Computed values

rSCAN run on RuVCN [P3m1] finished: density of states within about 0.4 eV of the Fermi energy = 0.533 states/eV per atom
DFT (LDA) run on tetragonal HfNbO4 [#115] (remark: doubtful) finished: density of states within about 0.4 eV of the Fermi energy = 0.517 states/eV per atom
r²SCAN+SOC run on hexagonal TaSnS2 [#194], substitutional I on the S site (I_{S}), 1 in 16 (remark: doubtful) finished: density of states within about 0.4 eV of the Fermi energy = 0.240 states/eV per atom
rev-vdW-DF2 run on hexagonal ordered Ta0.5Nb0.5N [#187] finished: density of states within about 0.4 eV of the Fermi energy = 0.088 states/eV per atom
DFT-r2SCAN run on MoSi3C4 [Cm], neutral Si vacancy (site 3 of 6), 32-atom cell finished: density of states within about 0.4 eV of the Fermi energy = 0.313 states/eV per atom
PW91 run on YP [I4/mmm] finished: density of states within about 0.4 eV of the Fermi energy = 0.122 states/eV per atom
DFT-PBE run on trigonal HfTiSe2Te2 [#156], substitutional Sn on the Ti site (Sn_{Ti}), 1 in 4 finished: density of states within about 0.4 eV of the Fermi energy = 0.295 states/eV per atom
DFT-PBEsol run on Mg3CuO4 [Pm-3m], Au substituting for Cu, 1 in 4 finished: density of states within about 0.4 eV of the Fermi energy = 0.145 states/eV per atom
DFT (LDA) run on tetragonal LaPb3 [#123], neutral La vacancy (V_{La}), under +1% of biaxial strain in the (001) plane, 32-atom cell finished: density of states within about 0.4 eV of the Fermi energy = 0.569 states/eV per atom
DFT-PBEsol run on KRbCu2Cl3Br3 [Cm] finished: density of states within about 0.4 eV of the Fermi energy = 0.512 states/eV per atom, spin polarization ratio near the Fermi energy = -12.89 %, maximum atom-resolved spin moment = 0.372 μ_B
DFT-PBE run on orthorhombic WSiGe [#65], substitutional Sn on the Ge site (Sn_{Ge}), 12.5% Sn finished: density of states within about 0.4 eV of the Fermi energy = 0.199 states/eV per atom
DFT-PBEsol run on monoclinic Na4Li2ZnGa2 [#8] finished: density of states within about 0.4 eV of the Fermi energy = 0.398 states/eV per atom
DFT-PBE run on tetragonal Ru2Cu3Al5 [#123], substitutional Zn on the Al site (Zn_{Al}) (next to 6 Al and 8 Ru), 1 in 20 finished: density of states within about 0.4 eV of the Fermi energy = 0.364 states/eV per atom
DFT-PBEsol run on orthorhombic VSn2MoO8 [#44] finished: density of states within about 0.4 eV of the Fermi energy = 0.311 states/eV per atom, spin polarization ratio near the Fermi energy = 80.79 %, maximum atom-resolved spin moment = 1.481 μ_B, mixing energy relative to V3MoO8 and Sn3MoO8 in the Immm structure = 22.78 meV per atom
optB88-vdW run on monoclinic Ge3Bi2Te6 [#8] finished: density of states within about 0.4 eV of the Fermi energy = 0.201 states/eV per atom
PBE+D3(BJ) run on orthorhombic ScVTe10 [#38] finished: density of states within about 0.4 eV of the Fermi energy = 0.357 states/eV per atom, spin polarization ratio near the Fermi energy = 25.55 %, maximum atom-resolved spin moment = 1.080 μ_B
optB88-vdW run on trigonal MoReS3Se [#156] (remark: doubtful: the cell's symmetry or starting geometry may have kept it from a lower structure) finished: density of states within about 0.4 eV of the Fermi energy = 0.386 states/eV per atom
DFT-r2SCAN run on tetragonal lutetium nickel borocarbide [#139], substitutional Cu on the Ni site (Cu_{Ni}), 25% Cu (remark: doubtful: the average over energy may be far from the value at the Fermi level itself, and can even change the other way) finished: density of states within about 0.4 eV of the Fermi energy = 0.431 states/eV per atom
DFT-PBE run on tetragonal TiGaAl [#119], substitutional Sn on the Al site (Sn_{Al}) (next to 8 Al and 4 Ti), 1 in 8 finished: density of states within about 0.4 eV of the Fermi energy = 0.480 states/eV per atom
LAK run on famatinite-type Cu3AsSe4 finished: density of states within about 0.4 eV of the Fermi energy = 0.310 states/eV per atom
DFT-PBE run on rhombohedral TaWMoN3 [#146], under +0.75% of biaxial strain in the (0001) plane finished: density of states within about 0.4 eV of the Fermi energy = 0.507 states/eV per atom
WC run on S phase (MgCuAl2), neutral interstitial Al (Al_{i}), 32-atom cell finished: density of states within about 0.4 eV of the Fermi energy = 0.260 states/eV per atom
rSCAN run on trigonal SrGa2H2 [#164], substitutional Ta on the Sr site (Ta_{Sr}), 1 in 8 finished: density of states within about 0.4 eV of the Fermi energy = 0.150 states/eV per atom
DFT-PBEsol run on trigonal TaSi4C5 [#156] finished: density of states within about 0.4 eV of the Fermi energy = 0.225 states/eV per atom
DFT-PBE run on orthorhombic WReO6 [#65] finished: density of states within about 0.4 eV of the Fermi energy = 0.215 states/eV per atom
DFT-r2SCAN run on half-Heusler AuMnSn, substitutional Zn on the Mn site (Zn_{Mn}), 25% Zn finished: density of states within about 0.4 eV of the Fermi energy = 0.326 states/eV per atom, spin polarization ratio near the Fermi energy = 6.43 %, total spin moment per cell = 12.42 μ_B, maximum atom-resolved spin moment = 4.128 μ_B
r²SCAN+rVV10 run on trigonal HfMoC [#156] finished: density of states within about 0.4 eV of the Fermi energy = 0.504 states/eV per atom
DFT-PBEsol run on TaPbS2 [P63/mmc], neutral Pb-on-S antisite, 32-atom cell finished: density of states within about 0.4 eV of the Fermi energy = 0.382 states/eV per atom
DFT-r2SCAN run on cubic ordered Hf0.25Zr0.75N [#221] finished: density of states within about 0.4 eV of the Fermi energy = 0.320 states/eV per atom, arithmetic mean of the Voigt and Reuss shear moduli = 160.4 GPa, isotropic Young's modulus in the Voigt–Reuss–Hill (VRH) scheme = 401.9 GPa, mixing energy relative to ZrN and HfN in the Fm-3m structure = 3.274 meV per atom, Poisson's ratio (Hill) = 0.253, polycrystalline longitudinal elastic wave velocity vl = 7.402 km s⁻¹
r²SCAN+rVV10 run on TaMoSe4, sheet finished: density of states within about 0.4 eV of the Fermi energy = 0.497 states/eV per atom
DFT (LDA) run on tetragonal diplatinum silicide [#139], substitutional Fe on the Pt site (Fe_{Pt}), 1 in 16 finished: density of states within about 0.4 eV of the Fermi energy = 0.293 states/eV per atom
DFT (LDA) run on Ta3B2 [P4/mbm], neutral Ta vacancy (12-fold site), 30-atom cell finished: density of states within about 0.4 eV of the Fermi energy = 0.347 states/eV per atom